Simulation summary

When an O atom (bonded to 2 Ga and 1 Zn at 1.82 to 1.95 Å) in InGaZnO₄ in a low-density amorphous state at 4.75 g/cm³ (quenched structure 2, no defects) is calculated with r²SCAN (remark: such values missed their lab check; a learned potential made the glass), the ¹⁷O quadrupolar coupling constant C_Q is 5.32 MHz and the electric field gradient asymmetry parameter is 0.54.